Computed values

With r2SCAN, we obtain for MoWPt2 in C2/m an avg. distance from Mo to its 12 NNs of 2.785 Å and an avg. distance from W to its 12 NNs of 2.783 Å.